First-principles data

- Mg4VS5 (space group No. 87): r²SCAN+rVV10 shear modulus 60 GPa, Young's modulus 145 GPa